(010) orthorhombic NiGe surface, 3.5 Å slab; r2SCAN meta-GGA; average DOS within approximately ±0.2 eV of the Fermi level 0.740 states/eV per atom
tetragonal PdPb$_{2}$ intermetallic [I4/mcm], (101)-oriented surface, 11.3 Å slab; r²SCAN+SOC (remark: doubtful); average DOS within approximately ±0.2 eV of the Fermi level 0.434 states/eV per atom